Crystal & Symmetry & System & Theory & Remark & Result \\
\hline
hexagonal Cs1 I3 Mg1 & P63/mmc, no. 194 & (10-10) surface, 7.0 Å slab & LDA & - & E_vac − E_CBM 2.1 eV \\
MoRu3Al2 & P4/mmm & Ni substituting for Al, 1 in 8 & HSE06 & doubtful & substitution energy 3.0 eV \\